{"formula": "WHfSi", "sg": "Pnma, orthorhombic", "case": "Mo_W, doped with 12.5% molybdenum", "xc": "r²SCAN", "cell parameter a [Å]": 6.905, "unit cell dimension b [Å]": 3.503, "unit-cell parameter c [Å]": 8.157, "avg. dopant–NN distance (6 neighbors) [Å]": 2.625, "relative change in volume per atom [%]": 0.005}
{"formula": "ordered Mg0.5Cd0.5S0.5Te0.5", "sg": "R3m, rhombohedral", "case": "Mn_Cd (next to 1 S and 3 Te), site fraction 1/8", "xc": "r²SCAN", "cell parameter a [Å]": 4.323, "unit-cell parameter c [Å]": 42.62, "avg. dopant–NN distance (4 neighbors) [Å]": 2.617, "relative change in volume per atom [%]": -0.835}
{"formula": "delta′-dititanium nitride", "sg": "I41/amd, tetragonal", "case": "Mo_Ti, site fraction 1/20", "xc": "r²SCAN", "cell parameter a [Å]": 4.133, "unit-cell parameter c [Å]": 8.813, "avg. dopant–NN distance (3 neighbors) [Å]": 2.114, "relative change in volume per atom [%]": -0.236}
{"formula": "Sc4Ir2CoNi", "sg": "C2/m", "xc": "r²SCAN", "cell parameter a [Å]": 7.776, "unit cell dimension b [Å]": 4.492, "unit-cell parameter c [Å]": 7.772, "mass density [g cm⁻³]": 8.845, "mean nearest-neighbour distance [Å]": 2.737, "mean separation ⟨d⟩ between scandium and its 8 closest neighbors [Å]": 2.750}
{"formula": "NbTi2Zr3N6", "sg": "P3m1, trigonal", "case": "Sb_Nb, site fraction 1/4", "xc": "r²SCAN", "cell parameter a [Å]": 3.162, "unit-cell parameter c [Å]": 15.44, "relative change in volume per atom [%]": 1.475}
{"formula": "Mg3V2O8", "sg": "Cmce", "case": "W substituting for Mg (site 1 of 2), 1 in 6", "xc": "r²SCAN", "cell parameter a [Å]": 5.993, "unit cell dimension b [Å]": 11.54, "unit-cell parameter c [Å]": 8.389, "avg. dopant–NN distance (6 neighbors) [Å]": 2.011, "relative change in volume per atom [%]": 1.457}
{"formula": "ordered In0.75Ga0.25As0.5Sb0.5", "sg": "C2, monoclinic", "xc": "r²SCAN", "cell parameter a [Å]": 13.82, "unit cell dimension b [Å]": 6.237, "unit-cell parameter c [Å]": 6.231}
{"formula": "BiSb2GaTe6", "sg": "P1, triclinic", "case": "Se_Te (site 2 of 6), site fraction 1/18", "xc": "rVV10", "remark": "doubtful: the cells may differ in a second way, such as a distortion that only some of them made, so their differences needn't come from the stated change", "cell parameter a [Å]": 4.357, "unit cell dimension b [Å]": 7.540, "unit-cell parameter c [Å]": 10.56, "mean shortest interatomic distance from the doping site [Å]": 2.499, "relative change in volume per atom [%]": 1.040}
{"formula": "ZnIrMg", "case": "thin film exposing the (110) face, thickness ≈ 9 Å", "xc": "GGA-PBEsol", "cell parameter a [Å]": 4.436, "unit cell dimension b [Å]": 8.973, "mean nearest-neighbour distance [Å]": 2.550, "thickness d from the bottommost to the topmost atom [Å]": 7.246}
{"formula": "Ru2TaMg", "sg": "Fm-3m, cubic", "case": "Hf_Ta, doped with 25% hafnium", "xc": "r²SCAN", "cell parameter a [Å]": 6.248, "avg. dopant–NN distance (8 neighbors) [Å]": 2.737, "relative change in volume per atom [%]": 1.121}
{"formula": "Zr2Pt2AlBi", "sg": "I-42d", "xc": "r²SCAN", "cell parameter a [Å]": 6.366, "unit-cell parameter c [Å]": 12.70, "mass density [g cm⁻³]": 10.43, "mean nearest-neighbour distance [Å]": 2.682, "shortest interatomic distance [Å]": 2.645}
{"formula": "ordered Sn0.25Ge0.375Si0.375", "sg": "Amm2, orthorhombic", "case": "Al_Sn, site fraction 1/8", "xc": "r²SCAN", "cell parameter a [Å]": 4.091, "unit cell dimension b [Å]": 8.171, "unit-cell parameter c [Å]": 11.62, "avg. dopant–NN distance (4 neighbors) [Å]": 2.453, "relative change in volume per atom [%]": -1.127}